| compound | symmetry | case | theory | remark | result |
|---|---|---|---|---|---|
| amorphous SiBCN with 8% H and one added Zn atom | - | in charge state +2, EF = (E_VBM + E_CBM)/2, averaged over the most favourable site per cell | r2SCAN+rVV10 on r2SCAN geometries | not checked against measurements; the glass is a bond-switching model; charge or spin leaves the guest in some cells; the guest binds to a flaw of the glass in some cells; the glass settled further in some cells | insertion energy relative to bulk Zn 1.11 eV; formation energy with μ_Zn set to the energy of an isolated Zn atom -0.58 eV |
| one C atom on free-standing monolayer 1H-WS2 with one S vacancy in the upper face | - | - | HSE06-D3(BJ) on r2SCAN+rVV10 geometries | barely checked against measurements | energy relative to an adatom on the pristine sheet, at its deepest site -5.45 eV |
| 3C-SiC:Se (F-43m, [Se] = 3.0×10²¹ cm⁻³, 6.25% of C sites) | - | periodic neutral impurities, r2SCAN lattice of the undoped host, spin-orbit coupling neglected | r2SCAN meta-GGA | the same calculation in HSE06 missed its lab check | electron conductivity effective mass 0.456 m0; plasma energy Ep without background dielectric screening 4.28 eV |
| adsorbate-free In₂O₃(111) in the bixbyite structure | - | reacted H2S (split into SH (on In) and H (on O)), θ = 0.56 nm⁻² | r2SCAN on r2SCAN+rVV10 geometries | other products may be lower | adsorption-induced vacuum level shift ΔE_vac (relative to the surface without adsorbate) -0.18 eV |
| clean Cu(110) single-crystal surface | - | ordered monolayer of the thiol C12H26S (R-SH → RS* + ½ H2, R = dodecyl), 3.72 × 10¹⁴ molecules/cm², 1 per cell | optB88-vdW on rev-vdW-DF2 geometries | not checked against measurements; noisy by about 0.05 eV | φ (uncoated substrate) 4.77 eV |
| MgO | Fm3̄m, No. 225 | point defect Zn_Mg, charge +1, spin 1/2, about D2h symmetry, nucleus: O with 5 Mg at 2.09 to 2.11 Å and 1 Zn at 2.13 Å, 2.94 Å from the atom with the most spin, mean of 2 alike | r2SCAN on HSE06 geometries | - | ¹⁷O quadrupole coupling constant -1.63 MHz; site spin magnetisation (Voronoi-cell integration) 0.020 electrons |
| bond scission of adsorbed RhCl(CO)₂ that gives Rh(CO)₂* and Cl* on rhodium (111) | - | - | harmonic transition-state theory on r2SCAN+rVV10//rev-vdW-DF2 | the same calculation in rev-vdW-DF2 missed its lab check on barriers; a ligand is bound by another atom than usual; the slab's lower magnetic state isn't used | log10 kb (s⁻¹ per site, unit coverages) at 300 °C 8.2 |
| regular Al-O bond near the interface of Al₂SiO₅ on GaN(0001) | - | 1.4 Å into the amorphous Al2SiO5 from interface 1, the Ga face, (0001), of GaN against Al2SiO5, total charge 0, reaction: among the atoms of Al-O + HF, a step that breaks O-H, O-Al, O-Al, Al-F, Al-O and Al-F and forms O-H, Al-O, Al-F and Al-O | HSE06 hybrid DFT | one path at one site in one model; a more direct path may be much lower; an end point may not be fully relaxed; more than one step, with one saddle converged; the path dips below its end; not checked against measurements | ETS − EFS 0.69 eV |
| β-Si₃N₄(0001) covered with NH₂ (6.0 nm⁻²) and NH (6.0 nm⁻²) | - | those unreacted N-H bonds that were held in place (11 per cell) around the step N-MoF5* + N2H4 → N-MoF4(NHNH2)* + HF (earlier: MoF6 binds at N-H and loses F as HF; one surface proton had also moved), cell area 1.5 nm² | finite-field PBEsol | not checked against measurements; the product may have lower forms; each bond is taken as a local mode | summed IR stretch intensity (after the step, E ⊥ surface) 130 km/mol |
| ZrSi₂ | Cmcm, No. 63 | free-standing [100] NW (diameter 0.93 nm), 15 atoms/cell, cell formula Zr₅Si₁₀, 300 K, I ∥ wire axis, site-projected within atomic spheres | r2SCAN meta-GGA | partly reconstructed from the ideal cut; magnetic here, unlike the bulk, perhaps spuriously; its moments gain little, and may vanish with more k-points | ballistic conductance fraction at undercoordinated sites 85.0 % |
| anatase-phase TiO₂/GeO₂ superlattice with (100) interfaces | - | 2 and 2 cation planes in turn, stress-free, space group Pmna, the ideal anatase cell's axes, single domain at 0 K and fixed strain | DFT-LDA | the same calculation in r2SCAN+rVV10 missed its lab check | cross-plane relative permittivity εr between applied fields of ±1 MV/cm 20.1; field-induced out-of-plane polarization at 1 MV/cm 1.69 μC/cm²; volumetric energy density on charging to 1 MV cm⁻¹ perpendicular to the layer planes 0.84 J/cm³ |
| wurtzite AlN | P6₃mc, No. 186 | point defect Hf_Al, charge -1, spin 1, about Cs symmetry, nucleus: Al with 4 N at 1.90 to 1.94 Å, 2.9 Å from the atom with the most spin, mean of 2 alike | DD-PBE0 on HSE06 geometries | the ground state is unsure | quadrupole coupling constant CQ(²⁷Al) -3.65 MHz; site spin magnetisation (Voronoi-cell integration) 0.159 electrons |
| the reaction HCOOH* → HCOO* + H* on Mo(321) precovered with 6.3 Br per nm² | - | 1.11 nm² cell | rev-vdW-DF2 | not checked against measurements | reaction energy relative to isolated adsorbed species, without coadsorbate interactions -1.05 eV |
| defect complex of C_O and H near the interface of amorphous Al₂O₃ on amorphous InGaZnO₄ | - | 2.8 angstroms inside the InGaZnO₄ (amorphous) from interface 1 | HSE06 hybrid DFT | one site in one model; its depth differs with its charge | net spin moment, q = +3 0.00 μ_B |
| uncovered monoclinic ZrO₂ (1̄11) | - | reaction Zr* + 4 CF3COOH(g) → Zr vacancy holding 4 H + Zr(CF3COO)4(g) at a top Zr atom (originally bonded to 6 O), 1.33 nm² surface cell | rev-vdW-DF2//r2SCAN+rVV10 | r2SCAN+rVV10 missed its lab check on which materials etch | overall ΔE per removed atom -1.40 eV |
| amorphous oxide of Ga and Zn in the atomic ratio 1:1 | - | O atom (bonded to 2 Ga and 1 Zn; 3.05 Å from the defect) at an O vacancy holding one H (charge +1; as H on metal; the missing O was bonded to 3 Ga; nearest metals Ga at 1.9 Å, Ga at 2.4 Å, Ga at 2.8 Å, Zn at 2.9 Å and Zn at 3.4 Å) | HSE06 on r2SCAN geometries | such values missed their lab check; a learned potential made the glass | C_Q(¹⁷O) 6.06 MHz |
| the reaction Ti(N(CH3)2)4(g) + 2 SiH2Cl2(g) → TiSi2(s) + 2 HN(CH3)2(g) + 2 CH3NCH2(g) + 4 HCl(g) | - | - | CCSD(T) with measured sublimation enthalpies and rev-vdW-DF2's formation energy of the solid | - | reaction enthalpy ΔH at T = 298 K 4.82 eV |
| diamond-cubic Ge | Fd3̄m, No. 227 | N_Ge-V_Ge complex, at the measured lattice, charge -2, spin 1/2, about Cs symmetry, nucleus: N with 3 Ge at 1.94 to 1.95 Å, part of the defect, 4.18 Å from the atom with the most spin | r2SCAN on HSE06 geometries | probably depends on the cell's size; sensitive to the k-mesh; in a test radical the isotropic part was over 25% off the all-electron value | isotropic hyperfine parameter A_iso of ¹⁴N 0.43 MHz; nitrogen-14 anisotropic hyperfine parameter (A∥ − a)/2 0.21 MHz |
| clean Si(100)-p(2×2) surface with asymmetric dimers | - | Si atom (in Cl3Si; bonded to 3 Cl, and to Si of the surface) of the adsorbed product of the step SiCl3* → SiCl2* + Cl* (earlier: Si2Cl6 dissociates at its bond to SiCl3; SiCl3 = trichlorosilyl), θ = 0.85 nm⁻² | PBEsol ΔSCF on r2SCAN+rVV10 geometries | not checked against measurements; the product may have lower forms | Si 2p3/2 binding energy shift relative to Si bonded to 3 Cl and Si in gas-phase Si₂Cl₆ -1.89 eV |
| surface reaction CH₃OH* → CH₃O* + H* on the (111) face of iridium at an initial methylcyclopentadienyl (MeCp) coverage of 1.9 nm⁻² | - | surface cell area 1.61 nm² | harmonic transition-state theory on optB88-vdW//rev-vdW-DF2 | the same calculation in rev-vdW-DF2 missed its lab check on clean surfaces' barriers | log10(kf/s⁻¹) at 200 °C 5.8; log10(kf/s⁻¹) at 300 °C 6.7; log10(kf/s⁻¹) at 400 °C 7.4; log10 kb (s⁻¹ per site, unit coverages) at 300 °C 8.3 |
| α-cristobalite SiO2(101) with 4.9 NH2 per nm² | - | etch step (*O)3Si(NH2) + H2O(g) → (*O)2Si(NH2)(OH) + *OH (H2O breaking the Si-O back bond), 1.63 nm² cell | HSE06-D3(BJ)//r2SCAN+rVV10 | not checked against measurements; the surface is metastable, as it has a lower form | adsorption energy ΔE_ads of the unreacted species (more negative = more strongly bound) -0.48 eV; reaction energy ΔEr (product relative to isolated reactants) -0.02 eV |
| Au | Fm-3m | Co on Au's site at the 1/2⟨110⟩ 60° dislocation, Burgers vector 1/2⟨110⟩, line along ⟨110⟩, glide plane (111), one defect per 8.7 Å of line | DFT (PBEsol) | - | dNN(Co) at the dislocation core 2.67 Å; q_Löwdin(Co) at the dislocation core 0.25 e; Hirshfeld magnetic moment of Co at the dislocation core 1.71 μ_B; distance of the lowest-energy site from the dislocation core centre 5.8 Å; excess Voronoi volume of its most stable site in the clean dislocation core -1.2 % |
| the gas-phase dissociative ionization e⁻ + SnH2(NMe2) → SnH2 + NMe2⁺ (rearranged) + 2 e⁻ | - | - | B2GP-PLYP-D3(BJ)//ωB97X-D3(BJ) | not checked against measurements | thermochemical threshold Eth(0 K) 7.37 eV |
| gas-phase silylation TaH3Cp2 + SiH4 → TaH3(SiH3)Cp + CpH | - | - | transition-state theory with Eckart tunneling on ωB97M-V//ωB97X-D3(BJ) | not checked against measurements | log10 of the reaction efficiency k/k_coll at 100 °C in the high-pressure limit -34.0; log10 of the reaction efficiency k/k_coll at 200 °C in the high-pressure limit -27.6; log10 of the reaction efficiency k/k_coll at 300 °C in the high-pressure limit -23.5; log10 of the reaction efficiency k/k_coll at 400 °C in the high-pressure limit -20.6 |